At the r2SCAN meta-GGA level, Al4NiSr [Cmcm] shows a hyperbolic window width of 0.00 eV and a mean imaginary dielectric constant ε₂ due to interband transitions at wavelengths of 800 to 2500 nm of 42.

At the r²SCAN+rVV10 level, Ba10As4O3 [I4/mmm] shows a hyperbolic window width of 0.00 eV and a mean imaginary dielectric constant ε₂ due to interband transitions at wavelengths of 800 to 2500 nm of 5.5.

According to r2SCAN meta-GGA, Bi2Ni2Ba [I4/mmm] has a hyperbolic window width of 0.07 eV and a mean imaginary dielectric constant ε₂ due to interband transitions at wavelengths of 800 to 2500 nm of 24.

At the r2SCAN meta-GGA level, Sn3Au4Ag2 [C2/m] shows a hyperbolic window width of 0.00 eV and a mean imaginary dielectric constant ε₂ due to interband transitions at wavelengths of 800 to 2500 nm of 45.

At the r2SCAN meta-GGA level, Zn3AuCu [P21/m] shows a hyperbolic window width of 0.00 eV and a mean imaginary dielectric constant ε₂ due to interband transitions at wavelengths of 800 to 2500 nm of 41.

At the r2SCAN meta-GGA level, Bi2Au2Ag [P4/mbm] shows a hyperbolic window width of 0.00 eV and a mean imaginary dielectric constant ε₂ due to interband transitions at wavelengths of 800 to 2500 nm of 46.

At the r2SCAN meta-GGA level, SnCu3La2 [Fmmm] shows a hyperbolic window width of 0.00 eV and a mean imaginary dielectric constant ε₂ due to interband transitions at wavelengths of 800 to 2500 nm of 39.

At the r2SCAN meta-GGA level, IrNiPu [Imma] shows a hyperbolic window width of 0.00 eV and a mean imaginary dielectric constant ε₂ due to interband transitions at wavelengths of 800 to 2500 nm of 57.